DFT results

The band of the antisymmetric C-H stretch of CH3 bonded to Si (2 modes per cell) at the reacting site after the step O-H* + SiMe2(NMe2)2 → O-SiMe(NMe2)2* + CH4 on α-cristobalite SiO₂(101) surface with 4.9 single silanol groups per nm² (1.6 nm² cell) was studied in r2SCAN+rVV10 (remark: such values missed their lab check in r2SCAN+rVV10; the product may have lower forms), where its minimum harmonic wavenumber among the band's modes equals 3090 1/cm and its ν̃_harm of the band's highest-wavenumber component equals 3099 1/cm.